| Formula | System | Theory | Peak restoring force on the H₂S group [eV/Å] | Δz(H₂S) at peak force [Å] | Angle of departure from the surface normal as the recoiling H₂S comes clear [degrees] | Lateral kinetic energy of H₂S as it clears the surface [eV] | ro-vibrational KE of H₂S upon detachment from the surface [eV] | Substrate kinetic energy as H₂S escapes from the surface [eV] |
|---|---|---|---|---|---|---|---|---|
| monolayer MoS₂ with 8.6 H per nm² added | recoil ejection of H2S from the surface, kick along the outward normal to the group H2S as a whole, which has 1 S-Mo bond to the surface and whose S lies 0.66 Å below the highest atom, 1.40 nm² cell at 0 K, one trajectory after a recoil of 0.1942 eV | r2SCAN molecular dynamics | 0.26 | 0.230 | 26 | 0.07 | 0.01 | 0.14 |